Calculated properties

[DFT-r2SCAN] Nb14 Pt1 V1 [P4/mmm], neutral vacant Nb site (site 3 of 5), 32-atom host supercell, chemical potentials taken from the elemental phases: formation energy = 2.00 eV
[DFT-HSE06] CoSi (cobalt monosilicide) [R-3m]: density of states within about 0.4 eV of the Fermi level = 0.101 states/eV per atom, spin polarisation near the Fermi level = 45.76 %, largest spin moment on one atom = 1.030 μB
[DFT-r2SCAN] Ge1 Mg1 V1 (100) surface [P4/nmm], film 5.7 angstroms in thickness (remark: doubtful): net magnetic moment = 0.32 μB/atom
[HISS] Co1 Fe1 Ni3 (110) surface [I4mm], film 5.2 angstroms in thickness (remark: doubtful: the cells may be in different spin or electronic states, so their differences needn't come from the stated change): density of states within about 0.2 eV of the Fermi level = 0.122 states/eV per atom, spin polarisation near the Fermi level = 74.55 %, largest spin moment on one atom = 3.392 μB